DFT results

formula	space group	functional	HSE06 band gap reduction on ferromagnetic spin alignment [eV]	Eg (HSE06, FM) [eV]
MnPdO4	P21212	HSE06	0.31	1.56